Computed values

Q: What does PBE give for a neutral H interstitial (H_i) in LaSb2As3 (P-6m2) (24-atom cell)?
A: The density of states N(E) averaged over approximately EF ± 0.4 eV is 0.358 states/eV per atom.